[r2SCAN+SOC] GeSi3C in R-3m, neutral C(Ge) defect, 40-atom cell, from the pure elements: defect formation enthalpy ΔH_f = 4.41 eV
[DFT-PBEsol] ordered InP0.75As0.25 in P3m1, neutral v(In) defect (site 4 of 4), 32-atom cell, from the pure elements: defect formation enthalpy ΔH_f = 3.81 eV
[PET-OMat-S (machine-learned potential)] Pt2Pd4GeSi2 in P1, neutral v(Si) defect (site 2 of 2), 27-atom cell, from the pure elements: defect formation enthalpy ΔH_f = 2.51 eV
[PET-OMAD-S (machine-learned potential)] Ru3RhAl4 in I4/mmm, neutral v(Rh) defect, 40-atom cell, from the pure elements: defect formation enthalpy ΔH_f = 2.66 eV
[MACE-MPA-0 (machine-learned potential)] Ta3Mo in Immm, neutral v(Ta) defect (site 1 of 2), 36-atom cell, Ta-rich: defect formation enthalpy ΔH_f = 3.65 eV
[PET-OMAD-S (machine-learned potential)] AuZn in P213, neutral Au vacancy, 32-atom cell, Zn-rich: defect formation enthalpy ΔH_f = 0.49 eV
[SG4] TiCu2Sb in P4/mmm, neutral Ti vacancy, 32-atom cell, from the pure elements (remark: doubtful: it includes the strain energy of another functional's geometry): defect formation enthalpy ΔH_f = 1.68 eV
[BEEF-vdW] Ta5As2P3 in P-6m2, neutral Ta vacancy (site 3 of 3), 30-atom cell, from the pure elements (remark: doubtful: it includes the strain energy of another functional's geometry): defect formation enthalpy ΔH_f = 4.14 eV
[r2SCAN+D3(BJ)-ATM] Zr4C3Si in P6_3/mmc, neutral C(i) defect, 64-atom cell, from the pure elements (remark: doubtful): defect formation enthalpy ΔH_f = 0.77 eV
[r2SCAN+D4] Hg8STe7 in Fmm2, neutral Hg vacancy (site 1 of 4), 32-atom cell, from the pure elements (remark: doubtful: it includes the strain energy of another functional's geometry): defect formation enthalpy ΔH_f = 1.56 eV
[DFT-r2SCAN] Y3PO3 in P-1, neutral v(O) defect (site 3 of 3), 28-atom cell, from the pure elements: defect formation enthalpy ΔH_f = 6.96 eV
[DFT-HSE06] Ir5Ge7 in I4mm, neutral v(Ge) defect (site 2 of 3), 36-atom cell, Ge-rich (remark: doubtful: it includes the strain energy of another functional's geometry): defect formation enthalpy ΔH_f = 2.41 eV
[rev-vdW-DF2] ordered Ta0.5Nb0.5Mo3 in P4/mmm, neutral Nb(Mo) defect (site 3 of 3), 32-atom cell, from the pure elements (remark: doubtful: it includes the strain energy of another functional's geometry): defect formation enthalpy ΔH_f = 0.10 eV
[BEEF-vdW] Ag15InSn4 in P4/mmm, neutral Sn(Ag) defect (site 1 of 6), 40-atom cell, from the pure elements (remark: doubtful: it includes the strain energy of another functional's geometry): defect formation enthalpy ΔH_f = 0.59 eV
[DFT-PBEsol] YCu7O12 in Im-3, neutral O(i) defect, 40-atom cell, from the pure elements: defect formation enthalpy ΔH_f = 2.24 eV
[DFT-r2SCAN] Rb2LiLuCl6 in Fm-3m, neutral v(Li) defect, 40-atom cell, from the pure elements (remark: doubtful: it includes the strain energy of another functional's geometry): defect formation enthalpy ΔH_f = 5.24 eV
[DFT-PBEsol] LiInRh4O8 in F-43m, neutral v(O) defect (next to 1 In and 3 Rh), 28-atom cell, from the pure elements: defect formation enthalpy ΔH_f = 2.31 eV
[DFT-PBEsol] In7Sn2 in P-31m, neutral v(In) defect (next to 6 In and 6 Sn), 27-atom cell, In-rich: defect formation enthalpy ΔH_f = 0.37 eV
[PET-OMat-S (machine-learned potential)] ordered Mg0.5Hg0.5S in I-42d, neutral v(Mg) defect, 40-atom cell, from the pure elements: defect formation enthalpy ΔH_f = 5.23 eV
[DFT-PBEsol] ZrNi2Cu in I4/mmm, neutral v(Zr) defect, 32-atom cell, from the pure elements: defect formation enthalpy ΔH_f = 3.57 eV
[OFR2] BaHfAs2 in R-3m, neutral v(As) defect, 28-atom cell, from the pure elements (remark: doubtful: it includes the strain energy of another functional's geometry): defect formation enthalpy ΔH_f = 3.04 eV
[vdW-DF2] ZrBr2I2 in P-1, neutral v(Br) defect, 30-atom cell, from the pure elements (remark: doubtful: it includes the strain energy of another functional's geometry): defect formation enthalpy ΔH_f = 2.83 eV
[DFT-r2SCAN] SrRhAs in P6_3/mmc, neutral v(As) defect, 24-atom cell, from the pure elements: defect formation enthalpy ΔH_f = 3.29 eV
[DFT (LDA)] cesium hydride (CsH) in P6_3/mmc, neutral v(Cs) defect, 36-atom cell, Cs-rich (remark: doubtful: it includes the strain energy of another functional's geometry): defect formation enthalpy ΔH_f = 3.04 eV
[PET-OMat-S (machine-learned potential)] VNi2Te3 in P2_1/m, neutral vanadium interstitial, 24-atom cell, from the pure elements (remark: doubtful: it includes the strain energy of another functional's geometry): defect formation enthalpy ΔH_f = 0.04 eV
[DFT (LDA)] ScAgPtO4 in Imma, neutral v(Ag) defect, 28-atom cell, from the pure elements (remark: doubtful: it includes the strain energy of another functional's geometry): defect formation enthalpy ΔH_f = 1.08 eV
[MACE-MPA-0 (machine-learned potential)] Ta2MoSe4Te2 in P3m1, neutral Ta vacancy (site 1 of 2), 36-atom cell, from the pure elements (remark: doubtful: it includes the strain energy of another functional's geometry): defect formation enthalpy ΔH_f = 3.71 eV
[DFT-PBEsol] ordered Mg0.5Zn0.5S in P-4m2, neutral v(Zn) defect, under +1.5% of biaxial strain in the (001) plane, 32-atom cell, from the pure elements: defect formation enthalpy ΔH_f = 4.66 eV
[DFT-HSE06] Mg3Y3PdCuGa in P3, neutral Ga(Mg) defect, 27-atom cell, from the pure elements (remark: doubtful: it includes the strain energy of another functional's geometry): defect formation enthalpy ΔH_f = -0.84 eV
[r2SCAN+SOC] Hf2Ta2C3N in Pmmm, neutral v(Hf) defect (next to 4 C and 2 N), 32-atom cell, from the pure elements (remark: doubtful: it includes the strain energy of another functional's geometry): defect formation enthalpy ΔH_f = 5.49 eV
[DFT-PBEsol] ScAgP2O7 in C2, neutral Cu(i) defect, 33-atom cell, from the pure elements: defect formation enthalpy ΔH_f = 3.73 eV
[MACE-MPA-0 (machine-learned potential)] Y2MnNi3Ga4 in P-4m2, neutral v(Ga) defect (site 2 of 3), 30-atom cell, from the pure elements: defect formation enthalpy ΔH_f = 1.90 eV